Calculations on thermal ALD of Ru on Ru(0001) from Ru(PhEt)(chd), then O2, then CH3OH (doses: 10 Pa for 2 s then 100 Pa for 10 s then 100 Pa for 10 s, with 5 s purges, PhEt: ethylbenzene, chd: 1,3-cyclohexadiene) with a mean-field microkinetic model on rev-vdW-DF2 (worse than guessing on published processes) (remark: this model missed its lab check; the model has no sink for the precursor's carbon, so any that stays limits growth; no growth of Ru, with solid RuO2 favoured; that may be false, as this functional puts deposition too far uphill) yield a net Ru growth per cycle (100 °C) of 0.00 atoms/nm².